First-principles data

r2SCAN+rVV10 gives the reaction Si-CH3 + NH3 → Si-NH2 + CH4 of one molecule with one Si-CH3 bond in carbon-doped oxide (SiCOH) with two CH3 for every three Si (amorphous Si27C18O45H54 model) (one site picked for a low-lying TS, d(Si–C) = 1.83 Å, attacked Si bound to 3 O + 1 C, leaving C to 3 H + 1 Si, ∠Si–C–X = 110°, 110°, 112°) (remark: the glass is a bond-switching model) a ZPE correction to the energy of the unreacted molecule next to the bond (relative to the free gas and bare glass) of 0.14 eV, a change in zero-point energy from the isolated gas molecule and empty glass to the transition state of -0.05 eV and a ZPE of products minus ZPE of reactants (free gas and empty glass as reactants, by-product removed to the gas phase) of -0.01 eV.
r2SCAN+rVV10 predicts that the reaction Si-H + H2 → Si-H + H2 of one molecule with one Si-H bond in hydrogenated amorphous silicon carbide (SiC:H) with 42% H (modelled as Si40C44H60) (at one 1.48 Å bond picked as typical, with the attacked Si bonded to H at 1.48, C at 1.84, C at 1.88 and C at 1.95 Å, and the leaving H to 1 Si) (remark: the glass is a bond-switching model) has a ZPE correction to the energy of the unreacted molecule next to the bond (relative to the free gas and bare glass) of 0.08 eV.
r2SCAN+rVV10 predicts that the reaction Si-CH3 + H2 → Si-H + CH4 of one molecule with one Si-CH3 bond in a-SiCN:H with 39 at.% H (modeled as Si36N22C28H54) (one site picked for a low-lying TS, d(Si–C) = 1.86 Å, attacked Si bound to 3 N + 1 C, leaving C to 3 H + 1 Si, ∠Si–C–X = 109°, 112°, 113°) (remark: the glass is a bond-switching model) has a ZPE correction to the energy of the unreacted molecule next to the bond (relative to the free gas and bare glass) of 0.02 eV and a ZPE of products minus ZPE of reactants (free gas and empty glass as reactants, by-product removed to the gas phase) of 0.18 eV.
r2SCAN+rVV10 predicts that the reaction P-O + NH3 → P-NH2 + H-O of one molecule with one P-O bond in BPSG oxide with atomic ratios B/Si = 3/14 and P/Si = 2/14 (simulation cell Si28B6P4O75) (P–O scission at a site chosen as representative, 1.56 Å bond, target P bound to 4 O, leaving-group O shared by 1 P and 1 Si with a bridging angle of 151°) (remark: the glass is a bond-switching model) has a ZPE correction to the energy of the unreacted molecule next to the bond (relative to the free gas and bare glass) of 0.05 eV and a zero-point energy correction to the reaction energy (relative to the free gas and the empty glass) of 0.10 eV.